Computed values

compound  system  functional  remark  infrared intensity (per cell, field normal to the surface) [km/mol]
Si(111) surface with all other sites capped by H  band of the Si-H stretch of SiH bonded to three Si (one mode per cell) at the reacting site after the step GeH4(g) → GeH3* + H* (at two neighbouring top atoms (bare Si and bare Si)), cell area 1.2 nm²  rev-vdW-DF2  not checked against measurements; the product may have lower forms  11
α-cristobalite SiO<sub>2</sub>(101) with a single-silanol density of 4.9 nm⁻²  band of the O-H stretch of weakly hydrogen-bonded OH bonded to Si (one mode per cell) at the reacting site before the step O-H* + SiH3(NiPr2) → O-SiH3* + HNiPr2, cell area 1.6 nm²  rev-vdW-DF2  not checked against measurements  17
β-Si<sub>3</sub>N<sub>4</sub>(0001) functionalized with NH<sub>2</sub> at 6.0/nm² and NH at 6.0/nm²  band of the rock of CH3 bonded to C (the 2nd highest in wavenumber of 3 such; 2 modes per cell) at the reacting site after the step N-H* + Hf(NEtMe)4 → N-Hf(NEtMe)3* + HNEtMe, cell area 1.5 nm²  PBEsol  not checked against measurements; the product may have lower forms  1.9